Computed values

r²SCAN gives an O atom (bonded to 2 In and 1 Zn; to 2 In, 1 Ga and 1 Zn without the defect; 2.74 Å from the defect) at an O vacancy (charge +2; the missing O was bonded to 1 In, 1 Ga and 1 Zn; nearest metals Ga at 1.7 Å, Zn at 2.4 Å, In at 2.9 Å, Zn at 3.1 Å and In at 3.6 Å) in amorphous InGaZnO4 quenched at 270 K/ps (remark: not checked against measurements; a learned potential made the glass; the structure isn't a minimum in HSE06; without the cell's charged background, about 0.2 eV higher per unit of positive charge; with the core hole its sign may differ) an O 1s XPS binding energy shift (initial-state approximation) referenced to the mean of all O sites in the defect-free film of -0.69 eV and an initial-state O 1s core-level binding energy shift relative to the same atom in the defect-free structure of -0.59 eV.